Computed values

## Zn5Ag2Pd (I4/mmm)
r²SCAN results
R at λ = 450 nm: 60 %
R at λ = 550 nm: 65 %
R at λ = 633 nm: 69 %
R at λ = 650 nm: 71 %

## La4ScSb5 (I4/mmm)
r2SCAN+rVV10 results
R at λ = 450 nm: 38 %
R at λ = 550 nm: 39 %
R at λ = 633 nm: 39 %
R at λ = 650 nm: 39 %